PET-MAD-S 1.6 (machine-learned potential) gives Ta<sub>8</sub>Sn [I4/mmm] a min. optical phonon freq. at Γ (imag. as negative) of 49.28 cm-1.

r²SCAN+D3(BJ)+SOC predicts that the (010) surface of CdHg2S3 [Cc] (6.2 Å film) (remark: doubtful: it includes the strain energy of another functional's geometry) has a γ<sub>surf</sub> of 0.49 J m⁻².